Formula, Space group, Case, Method, Remark, Result
otherwise H-passivated Si(110) surface, -, "reaction Si2H6(g) → SiH3* + SiH3* (dissociative adsorption) at two bonded surface atoms (bare Ge and bare Ge), in-plane supercell area 1.25 nm²", transition-state theory on rev-vdW-DF2//r2SCAN+rVV10, r2SCAN+rVV10 missed its lab check on barriers, "log10 of the rate constant of crossing the barrier in s⁻¹ (from the adsorbed state, 800 °C) 7.8; log10 of the rate constant of crossing the barrier in s⁻¹ (from the adsorbed state, 1000 °C) 8.4"
RhSi, No. 62, "isolated [010] nanowire with a diameter of 0.47 nm, made, 4-atom Rh2Si2 repeat unit, axial transport at 300 K", PBEsol on rescaled r2SCAN geometries, not checked against measurements; very sensitive to the Fermi level, ballistic conductance (Fermi level shifted by -0.2 eV) 1.00 G₀; ballistic conductance (Fermi level shifted by -0.1 eV) 1.06 G₀; ballistic conductance (Fermi level shifted by +0.1 eV) 3.50 G₀; ballistic conductance (Fermi level shifted by +0.2 eV) 4.18 G₀